Simulation summary

formula  case  theory  remark  migration energy of the Au–vacancy pair on Cu sites along [-101] [eV]  migration energy of the Au–vacancy pair on Cu sites along [1-21] [eV]
Au diffusing along the Cu(111)/TiN(111) CSL interface (Ti termination)  matched at 4:3 surface cells, rotated by 30°, TiN strained by -2.4% and -2.4%  DFT (r2SCAN)  this method missed its lab check; an idealized interface  0.76  0.76